Simulation summary

[transition-state theory on optB88-vdW//r²SCAN+rVV10] SiOCH, modeled as methylated amorphous SiO2 with 2.8 Si-CH3 and 1.4 OH per nm², reaction O-H* + Hf(NMe2)4 → O-Hf(NMe2)3* + HNMe2 (Hf(NMe2)4 = tetrakis(dimethylamido)hafnium) at a full inhibitor layer of (dimethylamino)trimethylsilane (bound by SiMe3(NMe2) + H* → SiC3H9* + C2H7N; 0.7 per nm²), cell footprint 1.45 nm², gas pressure set to 10 Pa (remark: not checked against measurements; from a constrained structure, not a true saddle; one patch of a glass that a learned potential made; the slab may have a lower form; the top may be a constrained point on the way into the layer; with estimated vibrations): Arrhenius parameter Ea for the rate constant from the adsorbed state at 250 °C = 0.58 eV, log10(k/s⁻¹) from the adsorbed state at 250 °C = 4.3, common logarithm of the rate coefficient for the reverse process (per second) at 250 °C = -0.1, base-10 logarithm of the reactive sticking coefficient, 250 °C = -4.8
[harmonic transition-state theory on RPBE//rev-vdW-DF2] cyclo[C(CHCH)CH(O)CHCHCHCH]* + O* → cyclo[C(CHC)CH(O)CHCHCHCH]* + OH* on Ru(10-15): log10 of the forward rate constant in s⁻¹ at 200 °C, per site at unit coverages = -1.0, log10 of the forward rate constant in s⁻¹ at 300 °C, per site at unit coverages = 1.5, log10 of the forward rate constant in s⁻¹ at 400 °C, per site at unit coverages = 3.2, common logarithm of the rate constant of the back reaction in s⁻¹ per site, at 300 °C and unit coverages = -2.6
[DFT-r2SCAN] GaAs (F-43m) with 6.25% of the As atoms replaced by Se (1.4×10²¹ cm⁻³), periodic arrangement of neutral dopant atoms, cell size and shape as in the undoped r2SCAN bulk (remark: rough, as the carriers share unlike valleys): mean lattice strain Δa/a on cell relaxation = 0.458 %, linear lattice strain per unit dopant concentration = 3.34 Å3
[r²SCAN + Boltzmann transport with a constant mean free path] Ag3Sb in Pmmn, no. 59, after r2SCAN structural relaxation, unit cell with a < c < b (remark: this method missed its lab check; a component's sign depends on the scattering that is assumed; the bands' parts of the mean Hall coefficient nearly cancel, so unequal scattering could change even its sign): ordinary RH at 295 K (H ∥ a, low-field limit, negative if electron-like) = -19.9 ×10⁻¹⁰ m³/C, weak-field ordinary Hall coefficient at 295 K with the magnetic field along the b axis = 3.73 ×10⁻¹⁰ m³/C, ordinary part of the weak-field Hall coefficient at 295 K for H//c (RH < 0 if electron-like) = 1.38 ×10⁻¹⁰ m³/C, direction-averaged ordinary low-field Hall coefficient RH at 295 K (negative for electrons) = -4.94 ×10⁻¹⁰ m³/C
[ωB97M-V//r²SCAN+rVV10] hydroxylated (-111) surface of monoclinic ZrO2, with 4.5 bridging OH groups per nm², reaction [C4H8O]H* + Hf(NMe2)4 → [C4H8O]Hf(NMe2)3* + HNMe2 (Hf(NMe2)4 = tetrakis(dimethylamido)hafnium) at a full inhibitor layer of butanal (bound by butanal + H* → C4H9O*; 3.0 per nm²), less one molecule per cell,, A = 1.33 nm² per cell (remark: not checked against measurements; an unconfirmed saddle): ETS − E(separated reactants) = -0.93 eV, activation barrier relative to the adsorbed state = 1.57 eV
[r²SCAN ΔSCF] amorphous InGaZnO_x (In/Ga/Zn molar ratio 5/1/3), O atom (neighbours Ga at 1.90 Å (which has 5 O), Zn at 2.16 Å (4 O), In at 2.16 Å (5 O), Zn at 2.17 Å (5 O); 2.49 Å from the defect) at an O vacancy (charge +2; the missing O was bonded to 3 In and 1 Ga; nearest metals In at 2.3 Å, In at 2.3 Å, Ga at 2.5 Å, In at 2.6 Å and In at 3.4 Å) (remark: not checked against measurements; a learned potential made the glass; without the cell's charged background, about 0.2 eV higher per unit of positive charge): O 1s core-level binding energy shift relative to the O average in the defect-free film = 0.23 eV
[HISS] one Cl atom replacing one O atom in amorphous In-Zn oxide (In:Zn atomic ratio 1:3), Fermi level at the conduction band edge, reference states ½Cl2 and ½O2, oxygen site with original nearest neighbors Zn (2.02 Å) and In (2.11, 2.11, 2.45 Å) (remark: a learned potential made the glass; not checked against measurements; one site in one model): formation energy at charge +1 = 2.32 eV
[HISS] H interstitial (H_i) near the interface, m-HfO2(001) on a-SiO2, 1.5 Å into the amorphous SiO2 from interface 1, bonded to 1 O at charge +1, bonded to 1 Hf + 1 Si at charge -1, Fermi level at the VBM of monoclinic HfO2, against H2 molecules (remark: one site in one model; the H stays a proton, with its electrons on the stack's own atoms; not checked against measurements): formation energy of the defect with charge q = 0 = 1.83 eV